Formula, Symmetry, Theory, Computed largest Eg near the Fermi energy [eV], Computed HOMO-LUMO gap [eV]
As2Ge2Te5, "P-3m1, trigonal", DFT (LDA), 0.282, 0.282